PBEsol predicts that Sm2Os2Al in Immm has an energy to lift an f electron into the empty bands, in the Hubbard-I limit of 4.9 eV.